First-principles data

Q: What does PBEsol give for Sc₃GaAl₃Ge₂ (space group P6̄2m)?
A: The volume is 17.5 Å³ per atom.

Task: estimate the PET-OMAD-S (machine-learned potential) result for TiSiC₂ (space group R3m).
Answer: volume 11.6 Å³ per atom